C$_6$H$_6$N$_4$O$_3$Pb in No. 14; r²SCAN+rVV10 shifted to the HSE06 gap; n (λ = 589 nm, E at 30° to c) 1.86; refractive index n at 45° from [100] (λ = 589 nm) 2.01; RI at 589 nm (along b) 2.15
Tl$_3$RhO$_3$ in No. 11; r²SCAN+rVV10; ε′(633 nm) 9.5; imaginary part of the relative permittivity at 633 nm 6.0
Ir$_2$AgSn$_4$ in No. 166; r²SCAN; Fermi-level DOS including spin-orbit effects 0.41 per eV per atom
NbFeAs in No. 62; r²SCAN; elastic constant C$_{11}$ 258 GPa; elastic constant C$_{12}$ 162 GPa; elastic constant C$_{13}$ 113 GPa; elastic constant C$_{22}$ 239 GPa; elastic constant C$_{23}$ 121 GPa; elastic constant C$_{33}$ 210 GPa
K$_2$Co$_3$AcF$_{12}$ in No. 148; r²SCAN+U; magnitude of C$_Q$(Co) 97.7 MHz; highest Co NQR frequency 19.8 MHz; V$_{zz}$ at the Ac nucleus 33.1 ×10²¹ V/m²; EFG asymmetry (Ac) 0.00
SrNiGaGe$_2$ in No. 119; r²SCAN; electronic density of states at the Fermi level N(E$_F$) 0.31 per eV per atom
SrYGaS$_4$ in No. 11; r²SCAN; E(VB) − E(VB−1) 0.38 eV
NbPt$_5$Al in No. 123; r²SCAN; imaginary dielectric function ε$_2$ (interband only) at 3 eV 27; imaginary dielectric function ε$_2$ (interband only) at 5 eV 7.9